Simulation summary

Calculations on monoclinic InGa8Al2 (C2/m, no. 12) with DFT-r2SCAN yield an imaginary part of the interband dielectric function at 0.5 eV of 168, an imaginary part of the interband dielectric function at 0.75 eV of 102, an imaginary part of the interband dielectric function at 1 eV of 76, an imaginary part of the interband dielectric function at 1.25 eV of 64, an imaginary part of the interband dielectric function at 1.5 eV of 51 and an imaginary part of the interband dielectric function at 2 eV of 35.

With DFT-r2SCAN, we obtain for orthorhombic Pd5Ga2Al (Pbam, no. 55) an imaginary part of the interband dielectric function at 3 eV of 9.8 and an imaginary part of the interband dielectric function at 5 eV of 7.1.